Q: What does MACE-MPA-0 (machine-learned potential) give for Al4 Cd1 O8 Zn1 (F-43m, #216)?
A: The lowest ω_opt(Γ) (< 0 if imaginary) is 152.2 cm-1.

Q: What does PBE+D3(BJ) give for antimony sulfide (R-3m, #166)?
A: The crystal density is 4.779 g/cc, the average nearest-neighbor distance ⟨dNN⟩ is 2.705 Å, the unit-cell edge length a is 3.880 Å, the length of lattice vector c is 27.16 Å and the average first-shell bond length around the S site is 2.767 Å.
In experiments on Sb2S3 (stibnite, Pnma), the density is 4.63 g/cm³ (calculated from X-ray cell).

Q: What does r2SCAN meta-GGA give for Hf1 Mg1 O6 Sc2 (P-3m1, #164) (using the MgAl2HfO6 cell parameters)?
A: The average nearest-neighbor distance ⟨dNN⟩ is 1.949 Å and the average first-shell bond length around the Sc site is 1.833 Å.

Q: What does LAK give for Ag1 Cu1 In1 Ni1 (Pmmm, #47) (using the PtAgCuIn cell parameters)?
A: The density of states within about 0.2 eV of the Fermi energy is 0.461 states/eV per atom, the Fermi velocity averaged over the Fermi surface is 6.414 10⁵ m/s, the electron spin polarization in an energy window around EF is -6.23 % and the max. atomic spin moment ms is 0.158 μ_B.

Task: estimate the DFT-LDA result for I2 Ni2 O1 S1 (Pmm2, #25) (remark: doubtful: it relaxed to a cell whose proportions differ from the given one's by over 8%).
Answer: volume 19 A^3/atom

Task: estimate the HSE06@PBE result for a sheet of ZrSnS4 (+0.75% uniaxial strain in its plane, at right angles to a shortest lattice vector).
Answer: theoretical Eg (direct) 1.867 eV

Task: estimate the GGA-PBEsol result for BaSrMgTeO6 (F-43m) (remark: doubtful: it includes the strain energy of another functional's geometry).
Answer: ΔEf -2.2 eV/atom

Q: What does DFT-LDA give for Mn1 O4 Ti2 (Imm2, #44)?
A: The crystal density is 4.870 g/cc, the average nearest-neighbor distance ⟨dNN⟩ is 1.962 Å, the unit-cell edge length a is 5.916 Å, the unit-cell parameter b is 5.916 Å, the length of lattice vector c is 8.366 Å and the ⟨d⟩ from the Ti site to its 6 NNs is 2.019 Å.
Measurements on Mn1 O4 Ti2 (spinel, Fd-3m) find a density of 4.37 g/cm³ (pycnometry).

Q: What does GGA-PBEsol give for Hf1 O4 W1 (I-4m2, #119)?
A: The volume is 12 A^3/atom.

Task: estimate the LAK result for Co3 Fe4 (R3, #146) (at 10 GPa).
Answer: net magnetization 2.3 Bohr magnetons per atom

Task: estimate the DFT-LDA result for As1 Br1 Zn2 (R3m, #160) (+2.25% [0001]/[1-100] shear strain).
Answer: strain energy 0.329 meV per atom and shear stress τ 0.194 GPa

Task: estimate the AM05 result for Cu2CoSn (Fm-3m) (remark: not the ground state).
Answer: net magnetization 0.2 Bohr magnetons per atom

Task: estimate the PBE+D3(BJ) result for In2SeS (P-6m2) (+3% biaxial strain in the (0001) plane).
Answer: volume 29 A^3/atom

Q: What does r2SCAN meta-GGA give for Hf2 N5 Nb1 Ti2 (I4mm, #107)?
A: The theoretical Eg is 0.0 eV.

Q: What does GGA-PBE give for Ag2 Pb1 S4 Zn1 (I-42m, #121) (+2.4% (100) biaxial strain, out-of-plane dimension fixed) (remark: doubtful)?
A: The density of states within about 0.2 eV of the Fermi energy is 0.292 states/eV per atom.

Task: estimate the GGA-PBE result for Fe1 Mn2 Ni4 Pt1 (P4mm, #99) (remark: doubtful).
Answer: density of states within about 0.2 eV of the Fermi energy 1.008 states/eV per atom

Q: What does MACE-MPA-0 (machine-learned potential) give for LaB5P (P4mm)?
A: The volume is 12 A^3/atom.

Q: What does GGA-PBEsol give for BiSb (R3m) (+4.5% biaxial strain in the (11-20) plane, other dimensions held)?
A: The average nearest-neighbor distance ⟨dNN⟩ is 3.034 Å, the min. Sb–1NN distance is 3.034 Å and the distance from Sb to its farthest first-shell neighbor is 3.644 Å.

Q: What does DFT-LDA give for Bi3 In5 (I4/mcm, #140) (-3% [110] uniaxial strain, lateral dimensions fixed)?
A: The average nearest-neighbor distance ⟨dNN⟩ is 3.124 Å, the min. Bi–1NN distance is 3.052 Å and the distance from Bi to its farthest first-shell neighbor is 3.490 Å.

Q: What does DFT-LDA give for As1 Ga1 In3 Sb3 (Pmm2, #25) (remark: doubtful: it includes the strain energy of another functional's geometry)?
A: The ΔEf is -0.1 eV/atom.

Q: What does PET-MAD-S 1.6 (machine-learned potential) give for Al3 As3 In2 P2 (Imm2, #44)?
A: The lowest ω_opt(Γ) (< 0 if imaginary) is 53.38 cm-1.

Q: What does DFT-LDA give for a freestanding sheet of Bi1 In1 Te3 (remark: doubtful)?
A: The ionisation energy is 5.3 eV.

Task: estimate the MS2 result for Al1 Ga1 Sb2 (P3m1, #156).
Answer: ΔEf -0.2 eV/atom

Q: What does HSE06@PBE give for Mg3 O4 Zn1 (Cm, #8)?
A: The theoretical Eg (direct) is 4.219 eV.